Simulation summary

- cesium calcium iodide (CsCaI3) (Cmcm): LAK harmonic average of the effective mass of holes over crystal directions 1.020 m0
- CoSiSr (P4/nmm): GGA-PBEsol incompressibility 41 GPa
- vanadium monohydride (VH) (Cccm): HSE (remark: doubtful: it includes the strain energy of another functional's geometry) formation energy per atom -0.3 eV/atom
- Na2Al2P2S (C2/m): PET-OMat-S (machine-learned potential) lowest zone-center optical phonon frequency (negative if imaginary) 60.36 cm-1, Tr(κ_L)/3 at 300 K 1.454 W m-1 K-1, average κ_L at 300 K (isotopically pure) 1.454 W m-1 K-1
- AlLu3O (Pm-3m): GGA-PBEsol mean atomic volume 19 Å³/atom
- F6SnZr (R-3): r²SCAN average high-frequency dielectric constant 2.308, polarization-averaged long-wavelength refractive index 1.519, optical birefringence (extraordinary minus ordinary) 0.000
- ordered Mg0.2Hg0.8O (I4/m), on the lattice of MgCd4O5: SevenNet-l3i5 (machine-learned potential) (remark: without LO-TO splitting) top zone-centre optical mode 427 cm-1
- AlHf2Ti (Fm-3m): HSE total magnetic moment per atom 0.7 Bohr magnetons per atom
- CaCdF6Hg (Imm2), on the lattice of SrCaHgF6: GGA-PBEsol (remark: without LO-TO splitting) top zone-centre optical mode 334 cm-1
- LaPdSiSn2 (I4mm): GGA-PBEsol mean atomic volume 22 Å³/atom
- CoMo (P4/mmm): HSE12s lowest zone-center optical phonon frequency (negative if imaginary) 170.9 cm-1
- NbNiP2 (P63/mmc): r²SCAN formation energy per atom -0.8 eV/atom